DFT results

We ran PBE+D3(BJ) on $\mathrm{I_{Te}}$ (site 5 of 5) in CuGaSb$_2$Te$_5$ in P3m1 (1 in 20) and found that its D(E) averaged from about 0.4 eV below to about 0.4 eV above E$_F$ is 0.325 states/eV per atom. We ran LDA on $\mathrm{Ir_{Mo}}^{×}$ in IrMoSi$_4$Ti$_2$ in Pm (32-atom cell) (remark: doubtful: the average over energy may be far from the value at the Fermi level itself, and can even change the other way) and found that its D(E) averaged from about 0.4 eV below to about 0.4 eV above E$_F$ is 0.576 states/eV per atom. When aluminum replacing tin (AlSn) in SnReS3Se in P3m1, No. 156 (1 in every 4 substituted) is calculated with vdW-DF-cx, the D(E) averaged from about 0.4 eV below to about 0.4 eV above E$_F$ is 0.410 states/eV per atom. We ran PBEsol on $\mathrm{O_{N}}$ in AlC$_2$Mo$_3$N$_2$ in P$\bar{3}$m1 (12.5% O) and found that its D(E) averaged from about 0.4 eV below to about 0.4 eV above E$_F$ is 0.251 states/eV per atom. When HfO$_8$Ta$_3$ in C2/m is calculated with LAK, the D(E) averaged from about 0.4 eV below to about 0.4 eV above E$_F$ is 0.410 states/eV per atom. We ran PBE on $\mathrm{Cu_{Mn}}$ (12-fold site) in Mg$_2$Mn$_2$N in Cmmm (1 in 12) and found that its D(E) averaged from about 0.4 eV below to about 0.4 eV above E$_F$ is 0.587 states/eV per atom, its degree of spin polarisation around E$_F$ is -5.03 %, its total spin moment per cell is 3.868 μB and its max. atomic spin moment m$_s$ is 3.739 μB. When MnNi$_6$Se$_8$ in Fm$\bar{3}$m is calculated with PBEsol, the D(E) averaged from about 0.4 eV below to about 0.4 eV above E$_F$ is 0.841 states/eV per atom, the degree of spin polarisation around E$_F$ is 3.68 % and the max. atomic spin moment m$_s$ is 3.069 μB. When Al$_4$CoMn$_4$Ni$_3$Si$_4$ in P$\bar{4}$3m is calculated with PBE, the D(E) averaged from about 0.4 eV below to about 0.4 eV above E$_F$ is 0.446 states/eV per atom and the ΔH$_{mix}$ relative to MnCoAlSi (F$\bar{4}$3m) and MnNiAlSi (F$\bar{4}$3m) is -19.05 meV per atom. Experimentally, Fe (Im-3m) has an ordered moment of 2.175 μB (α, for Fe, 300 K, spin moment). We ran LDA on bcc Fe in Im-3m and found that its D(E) averaged from about 0.4 eV below to about 0.4 eV above E$_F$ is 0.995 states/eV per atom, its degree of spin polarisation around E$_F$ is 28.59 % and its max. atomic spin moment m$_s$ is 2.130 μB. When N substituting for O in O'3-NaNiO2 in C2/m (25% N) is calculated with r2SCAN, the D(E) averaged from about 0.4 eV below to about 0.4 eV above E$_F$ is 0.092 states/eV per atom, the degree of spin polarisation around E$_F$ is 96.26 %, the total spin moment per cell is 1 μB and the max. atomic spin moment m$_s$ is 0.843 μB. We ran GFN1-xTB (tight binding) on TaSnSi8C10 in Pm and found that its D(E) averaged from about 0.4 eV below to about 0.4 eV above E$_F$ is 0.127 states/eV per atom and its ΔH$_{mix}$ relative to SnSi$_4$C$_5$ (R3m) and TaSi$_4$C$_5$ (R3m) is 32.49 meV per atom. When MoS$_4$Ta in Pmmn is calculated with PBE+D3(BJ), the D(E) averaged from about 0.4 eV below to about 0.4 eV above E$_F$ is 0.424 states/eV per atom. We ran BLYP on the (11-20) surface of PdSe in P63/mmc (7.6 Å film) and found that its D(E) averaged from about 0.4 eV below to about 0.4 eV above E$_F$ is 0.587 states/eV per atom. We ran PBE on $\mathrm{Zn_{Fe}}$ in cubic Laves phase Fe$_2$Hf (1 in 16) and found that its D(E) averaged from about 0.4 eV below to about 0.4 eV above E$_F$ is 0.793 states/eV per atom, its degree of spin polarisation around E$_F$ is -11.60 %, its total spin moment per cell is 22.88 μB and its max. atomic spin moment m$_s$ is 1.918 μB. When $\mathrm{Vac_{B}}^{×}$ (site 2 of 2) in B$_4$GeLi in Pmmm (24-atom cell) is calculated with PBE, the D(E) averaged from about 0.4 eV below to about 0.4 eV above E$_F$ is 0.219 states/eV per atom. We ran r2SCAN on $\mathrm{C_{N}}$ (site 1 of 6) in AlAsGa$_3$N$_3$ in P3m1 (5.56% C) and found that its D(E) averaged from about 0.4 eV below to about 0.4 eV above E$_F$ is 0.063 states/eV per atom. We ran vdW-DF-C09 on $\mathrm{Cl_{S}}$ (site 2 of 3) in Pt$_2$S$_3$Te in P3m1 (1 in 12) and found that its D(E) averaged from about 0.4 eV below to about 0.4 eV above E$_F$ is 0.290 states/eV per atom. When H$_4$HfV$_2$ in I4$_1$/a is calculated with optB86b-vdW, the D(E) averaged from about 0.4 eV below to about 0.4 eV above E$_F$ is 0.483 states/eV per atom. When HfSe$_2$Te$_2$Zr in P2/m is calculated with LDA, the D(E) averaged from about 0.4 eV below to about 0.4 eV above E$_F$ is 0.260 states/eV per atom. When NbSn$_6$V$_5$Y in Cmm2 is calculated with r2SCAN, the D(E) averaged from about 0.4 eV below to about 0.4 eV above E$_F$ is 0.554 states/eV per atom and the ΔH$_{mix}$ relative to YNb$_6$Sn$_6$ (P6/mmm) and YV$_6$Sn$_6$ (P6/mmm) is 10.46 meV per atom. We ran PBEsol on $\mathrm{Ge_{Al}}$ (next to 8 Al and 4 Ga) in Al$_3$Ga in Cmmm (1 in 24) and found that its D(E) averaged from about 0.4 eV below to about 0.4 eV above E$_F$ is 0.396 states/eV per atom. We ran revTPSS on B$_8$Ti$_3$Zr in P6/mmm and found that its D(E) averaged from about 0.4 eV below to about 0.4 eV above E$_F$ is 0.122 states/eV per atom. We ran PBE on $\mathrm{Ta_{V}}$ (next to 4 C and 2 N) in CNV$_2$ in P4/mmm (1 in 16) and found that its D(E) averaged from about 0.4 eV below to about 0.4 eV above E$_F$ is 0.681 states/eV per atom. We ran optB88-vdW on $\mathrm{Ta_{Zr}}$ (site 2 of 2) in B$_8$HfMoZr$_2$ in Pmmm (25% Ta) and found that its D(E) averaged from about 0.4 eV below to about 0.4 eV above E$_F$ is 0.257 states/eV per atom.